binary-encounter-Bethe (BEB) theory on Hartree-Fock orbitals with an ωB97M-V threshold run on gaseous Bi(SH), name: (sulfanyl)bismuth (remark: this method missed its lab check) finished: peak electron-impact total ionization cross section (TICS) = 9.47 Å²
binary-encounter-Bethe (BEB) theory on Hartree-Fock orbitals with an ωB97M-V threshold run on gaseous SnMeF2, name: difluoro(methyl)tin (remark: this method missed its lab check) finished: peak electron-impact total ionization cross section (TICS) = 7.72 Å²
binary-encounter-Bethe (BEB) theory on G0W0 levels//ωB97X-D3(BJ) run on gaseous SF4Br, name: bromotetrafluorosulfur (remark: this method missed its lab check; a species has a lower, rearranged form) finished: peak electron-impact total ionization cross section (TICS) = 11.1 Å²
binary-encounter-Bethe (BEB) theory on G0W0 levels//ωB97X-D3(BJ) run on gaseous SiHFBrI, name: bromofluoroiodosilane (remark: this method missed its lab check) finished: peak electron-impact total ionization cross section (TICS) = 13.2 Å²
binary-encounter-Bethe (BEB) theory on G0W0 levels//ωB97X-D3(BJ) run on gaseous WF4Cl, name: chlorotetrafluorotungsten (remark: not checked against measurements) finished: peak electron-impact total ionization cross section (TICS) = 11.9 Å², electron energy E_max at peak ionization cross section = 100 eV
binary-encounter-Bethe (BEB) theory on G0W0 levels//ωB97X-D3(BJ) run on gaseous Al(nPr)Cl, name: chloro(propyl)aluminium (remark: this method missed its lab check) finished: peak electron-impact total ionization cross section (TICS) = 15.9 Å²
binary-encounter-Bethe (BEB) theory on Hartree-Fock orbitals with an ωB97M-V threshold run on gaseous As(NCO)3, name: tris(isocyanato)arsine (remark: this method missed its lab check) finished: peak electron-impact total ionization cross section (TICS) = 14.2 Å²
binary-encounter-Bethe (BEB) theory on G0W0 levels//ωB97X-D3(BJ) run on gaseous Ga(OEt)2, name: diethoxogallium (remark: this method missed its lab check) finished: peak electron-impact total ionization cross section (TICS) = 18.5 Å²
binary-encounter-Bethe (BEB) theory on G0W0 levels//ωB97X-D3(BJ) run on gaseous InMe(dmae), name: (2-dimethylaminoethoxo)(methyl)indium (remark: this method missed its lab check) finished: peak electron-impact total ionization cross section (TICS) = 23.8 Å²
binary-encounter-Bethe (BEB) theory on G0W0 levels//ωB97X-D3(BJ) run on gaseous Re(OH), name: hydroxorhenium (remark: not checked against measurements) finished: peak electron-impact total ionization cross section (TICS) = 9.02 Å², electron energy E_max at peak ionization cross section = 66 eV
binary-encounter-Bethe (BEB) theory on G0W0 levels//ωB97X-D3(BJ) run on gaseous RuOBr, name: bromooxoruthenium (remark: not checked against measurements; a ground state's spin is unsure) finished: peak electron-impact total ionization cross section (TICS) = 11.4 Å², electron energy E_max at peak ionization cross section = 74 eV
binary-encounter-Bethe (BEB) theory on G0W0 levels//ωB97X-D3(BJ) run on gaseous InCl(OH)2, name: chlorodihydroxoindium (remark: this method missed its lab check) finished: peak electron-impact total ionization cross section (TICS) = 11.3 Å²